Within transition-state theory on r2SCAN+rVV10, a single Rh adatom on the Mo(211) surface (remark: this method missed its lab check on barriers; the program warned about an electronic state; the slab's magnetism may be an artefact; the prefactor is assumed, and may be tenfold off) is found to have a k_ex per path, adatom ↔ surface atom (T = 25 °C) of 2.8e-14 s⁻¹, a k_ex per path, adatom ↔ surface atom (T = 100 °C) of 4.4e-09 s⁻¹, a k_ex per path, adatom ↔ surface atom (T = 250 °C) of 0.0037 s⁻¹ and a k_ex per path, adatom ↔ surface atom (T = 400 °C) of 7.1 s⁻¹. a single V adatom on the Au(111) surface was studied in transition-state theory on RPBE with r2SCAN+rVV10's prefactor (remark: the same calculation in r2SCAN+rVV10 missed its lab check on barriers; the prefactor is assumed, and may be tenfold off), where its k_ex per path, adatom ↔ surface atom (T = 25 °C) equals 1.9e+08 s⁻¹, its k_ex per path, adatom ↔ surface atom (T = 100 °C) equals 1.3e+09 s⁻¹, its k_ex per path, adatom ↔ surface atom (T = 250 °C) equals 1.1e+10 s⁻¹ and its k_ex per path, adatom ↔ surface atom (T = 400 °C) equals 3.8e+10 s⁻¹. Within transition-state theory on PBEsol with r2SCAN+rVV10's prefactor, a single Ru adatom on Pd(1 ML, pseudomorphic)/Cu(100) (remark: not checked against measurements; the adatom is metastable, as it's lower once it enters or rearranges the surface; the adatom is partly embedded, or the surface buckles under it; probably depends on the cell's size; the added element's arrangement is assumed; the prefactor is assumed, and may be tenfold off) is found to have a k_ex per path, adatom ↔ surface atom (T = 25 °C) of 51000 s⁻¹, a k_ex per path, adatom ↔ surface atom (T = 100 °C) of 1.9e+06 s⁻¹, a k_ex per path, adatom ↔ surface atom (T = 250 °C) of 1.2e+08 s⁻¹ and a k_ex per path, adatom ↔ surface atom (T = 400 °C) of 1.2e+09 s⁻¹. Within transition-state theory on r2SCAN+rVV10, a single Si adatom on the Ir(100) surface (remark: this method missed its lab check on barriers; the prefactor is assumed, and may be tenfold off) is found to have a k_ex per path, adatom ↔ surface atom (T = 25 °C) of 1.1e-08 s⁻¹, a k_ex per path, adatom ↔ surface atom (T = 100 °C) of 0.00018 s⁻¹, a k_ex per path, adatom ↔ surface atom (T = 250 °C) of 11 s⁻¹ and a k_ex per path, adatom ↔ surface atom (T = 400 °C) of 4900 s⁻¹. Within transition-state theory on r2SCAN+rVV10, a single Ir adatom on the Ag(110) surface (remark: this method missed its lab check on barriers; the adatom is metastable, as it's lower once it enters or rearranges the surface; functionals disagree on its spin; the prefactor is assumed, and may be tenfold off) is found to have a k_ex per path, adatom ↔ surface atom (T = 25 °C) of 6.5e+08 s⁻¹, a k_ex per path, adatom ↔ surface atom (T = 100 °C) of 3.6e+09 s⁻¹, a k_ex per path, adatom ↔ surface atom (T = 250 °C) of 2.6e+10 s⁻¹ and a k_ex per path, adatom ↔ surface atom (T = 400 °C) of 7.6e+10 s⁻¹. an isolated Al adatom on Al(111) with in-surface Co at a concentration of 1/4 ML was studied in transition-state theory on RPBE with PBEsol's prefactor (remark: not checked against measurements; the adatom is partly embedded, or the surface buckles under it; the clean slab's structure differs between functionals; the added element's arrangement is assumed; the prefactor is assumed, and may be tenfold off), where its k_ex per path, adatom ↔ surface atom (T = 25 °C) equals 5.2e-07 s⁻¹, its k_ex per path, adatom ↔ surface atom (T = 100 °C) equals 0.0036 s⁻¹, its k_ex per path, adatom ↔ surface atom (T = 250 °C) equals 86 s⁻¹ and its k_ex per path, adatom ↔ surface atom (T = 400 °C) equals 23000 s⁻¹.